DFT (PBEsol) predicts that the Li_Ag defect in Co2NiAg in I4/mmm (sublattice concentration 1/9) has a substitutional energy of -0.57 eV.
PET-OMAD-S (machine-learned potential) predicts that the Ga_Ge defect (site 2 of 3) in Sn2Ge3Si7 in Pm (sublattice concentration 1/6) has a substitutional energy of 0.06 eV.
vdW-DF-C09 gives the Pb_In defect (site 3 of 4) in In4Ga3As7 in Cm (sublattice concentration 1/12) (remark: doubtful: it includes the strain energy of another functional's geometry) a substitutional energy of 1.03 eV.
BLYP predicts that the P_B defect in Sc2TiRh5B2 in P4/mbm (sublattice concentration 1/8) (remark: doubtful: it includes the strain energy of another functional's geometry) has a substitutional energy of 0.02 eV.
HSE06 hybrid DFT gives the neutral Co_Zn defect (12-fold site) in HfCo4Zn8 in C2/m (supercell size: 26 atoms) a density of states within about 0.4 eV of the Fermi energy of 0.292 states/eV per atom, a spin polarization P close to the Fermi level of 6.39 %, a net spin magnetic moment per cell of 15.57 Bohr magnetons and a largest local spin magnetic moment μ_spin of 2.064 Bohr magnetons.
r2SCAN+D3(BJ) gives Ta4Te3S5 in Pm (remark: doubtful: it includes the strain energy of another functional's geometry) a formation energy of -0.93 eV/atom.
r2SCAN meta-GGA gives the I_S defect (site 2 of 2) in Cd2Zn2S3Se in Amm2 (sublattice concentration 1/12) a substitutional energy of 1.97 eV.
LAK predicts that the Ba_Sr defect in monazite-type SrSeO4 (sublattice concentration 1/4) has a calculated max. energy gap near E_F of 4.870 eV and a calculated HOMO-LUMO energy gap ΔE_HL of 4.870 eV.
r2SCAN+rVV10 predicts that SrCaB4C4 in I422 has a V/N of 11.2 A^3/atom.
r2SCAN meta-GGA gives the Zn_Ag defect (next to 6 Ag and 6 Al) in NiAg2Al5 in R3m (sublattice concentration 1/8) a lattice parameter a of 2.835 Å, a c lattice constant of 52.91 Å, a ⟨d_NN⟩ (dopant site, 12-fold coordination) of 2.820 Å and a ΔV_atom/V_atom of -0.546 %.
r2SCAN+D3(BJ)-ATM gives a (110)-oriented surface of VCu2 in I4/mmm (8.8 Å thick film) a workfunction of 4.36 eV.
rVV10 predicts that Ti2ZrMoS8 in C2/m has a V/N of 20.2 A^3/atom.